DFT results

crystal	system	theory	remark	Zn 1s binding energy shift without final-state effects, relative to the Zn average in the defect-free film [eV]	initial-state ΔBE(Zn 1s) vs. the same atom without the defect [eV]
non-crystalline InGaZnO4	Zn atom (bonded to 4 O; 2.37 Å from the defect) at an O vacancy holding two H (charge +2; as one H on metal and a hydroxyl; the missing O was bonded to 1 In, 1 Ga and 1 Zn; nearest metals Ga at 1.8 Å, In at 2.4 Å, Zn at 2.5 Å, Zn at 3.0 Å and Ga at 3.6 Å)	r2SCAN meta-GGA	not checked against measurements; a learned potential made the glass; without the cell's charged background, about 0.2 eV higher per unit of positive charge; with the core hole its sign may differ	0.71	0.92